A N atom occupying an O lattice site in monoclinic HfO2 in #14 (oxygen site having 3 hafnium neighbours, mean distance 2.08 Å, excess of spin-up over spin-down worth 0 μB at charge +3 and 1 μB at charge +2, charge +3 relaxed to a metastable form) was studied in HISS (remark: one charge is never the lowest (negative U); a lower electronic state was found; the host also self-traps holes; such values missed their lab check), where its vertical optical transition energy for hole ionization at q = +3 equals 2.41 eV.